Computed values

crystal, space group, method, heat of formation [eV per atom]
AlPdO₂, "R-3m, rhombohedral", DFT-r2SCAN, -2.23
RuTa₅, "P4/mmm, tetragonal", DFT-r2SCAN, -0.20
ZnBeS₂, "P3m1, trigonal", DFT-PBEsol, -0.92
Sn3Si6C, Imm2, DFT-PBEsol, 0.35